First-principles data

crystal & space group & system & method & remark & result \\
\hline
Sn4S5Se2Te & Cm & I substituting for Se, 1 in 4 & LDA & - & calculated HOMO-LUMO gap 0.000 eV \\
orthorhombic PtGe2 & Pnnm & Ga atom occupying a Ge lattice site, +1% equibiaxial strain parallel to (100), Ga doping level 25% & PBE & - & a-axis length 5.822 Å; unit cell dimension b 6.344 Å; lattice parameter c 3.009 Å; mean dopant–neighbour distance over the 4 closest atoms 2.593 Å; ΔV/V (per-atom volumes) 0.918 % \\
monoclinic Zn5MgO6 & Cm & - & HSE06 & - & calculated maximum bandgap in the neighbourhood of the Fermi energy 2.891 eV; calculated HOMO-LUMO gap 2.891 eV \\
monoclinic WCrNb5TiC4 & Pm & - & PBEsol & - & density of states N(E) averaged over approximately EF ± 0.4 eV 0.513 states/eV per atom; mixing energy relative to TiNb5W2C4 and TiNb5Cr2C4 in the Pm structure 8.335 meV atom⁻¹ \\
cubic Ti (110) surface & Fm-3m & 10.0 Å thick film & rev-vdW-DF2 & - & density of states N(E) averaged over approximately EF ± 0.2 eV 1.637 states/eV per atom \\
tetragonal ordered Sr1.5Ca0.5HgSn & P-4m2 & - & PBE & - & bulk elastic modulus 32 GPa \\
ZrTiSi2 & Pmn21 & (100) surface, 7.4 Å film & LDA & - & density of states N(E) averaged over approximately EF ± 0.2 eV 0.618 states/eV per atom \\
monoclinic ordered Sc0.5Al0.25In0.25N & Cm & - & PBEsol & - & hole conductivity effective mass (directional harmonic mean) 0.507 m_e; Hill-averaged shear modulus GH 133.8 GPa; Young's modulus (Voigt–Reuss–Hill average) 330.5 GPa; frequency of the highest optical mode at Γ in the computed cell 645.2 1/cm; mixing energy relative to ScInN2 and ScAlN2 in the C2/m structure 26.65 meV atom⁻¹ \\
hexagonal MoN & P6_3/mmc & Nb atom occupying a Mo lattice site (site 2 of 2), 1 out of 16 & SevenNet-0 (machine-learned potential) & - & substitution energy E_sub -0.86 eV \\
InN & - & slab cut parallel to the (10-10) plane, about 12 Å thick, with gallium in place of the outermost indium & HSE06@PBE & - & calculated Eg 0.89 eV \\
monoclinic ZrHf2S3Se3 & Cm & free-standing 2D crystal, 1-layer slab & HSE06@PBE & - & ionization potential (IP) 6.21 eV \\
H4CoO2Cl2 & C2/m & Te substituting for Cl, 12.5% Te & r²SCAN & - & maximum site-projected spin moment 2.654 μB \\
4H-SnS2 & - & free-standing 2D crystal, 3-layer stack & revPBE+D3(BJ) & - & cleavage energy 0.59 J/m^2 \\
orthorhombic Pd3Fe (110) surface & Pmmm & 4.5 Å thick film & MACE-MPA-0 (machine-learned potential) & - & E_surf 1.38 J/m^2 \\
monoclinic Ti3SeS2 & Cm & Zr atom occupying a Ti lattice site (next to 3 S and 3 Se), 1 out of 18 & PBEsol & - & substitution energy E_sub 0.00 eV \\
Al4SbAs3 & P-43m & - & PET-OMat-S (machine-learned potential) & - & ΔHf -0.37 eV/atom \\
trigonal Al3Ir2Co & P-3m1 & - & MACE-MPA-0 (machine-learned potential) & - & vt (polycrystal) 3.065 km s⁻¹; elastic Debye temperature θD 431.9 K \\
GaTe & - & neutral Te on the Ga site in a sheet, supercell of 36 atoms & WC & doubtful & vacuum work function 4.75 eV \\
trigonal GeBi2Sb2Se7 & P3m1 & Pb atom occupying a Sb lattice site (site 2 of 2), 1 out of 6 & r2SCAN+rVV10 & - & calculated maximum bandgap in the neighbourhood of the Fermi energy 0.252 eV; calculated HOMO-LUMO gap 0.000 eV \\
monoclinic ordered Hf0.75Zr0.25S1.25Se0.75 & Pm & - & rev-vdW-DF2 & doubtful: it includes the strain energy of another functional's geometry & ΔHf -1.66 eV/atom \\
orthorhombic SnTiTe4 (110) surface & Imma & 11.4 Å thick film & PBE+rVV10L & doubtful: it includes the strain energy of another functional's geometry & E_surf 0.30 J/m^2 \\
hexagonal AuPt (11-20) surface & P-6m2 & 5.6 Å thick film & PBE & doubtful: it includes the strain energy of another functional's geometry & E_surf 1.55 J/m^2 \\
rhombohedral AlGaNP & R3m & - & PBE & - & frequency of the lowest Γ-point optical mode (negative values denote imaginary frequencies) 116.3 1/cm \\
Hg3Zn3Se3Te2S & P31m & neutral Hg-on-Zn antisite, 36-atom cell & HSE06 & - & calculated maximum bandgap in the neighbourhood of the Fermi energy 0.891 eV; calculated HOMO-LUMO gap 0.891 eV \\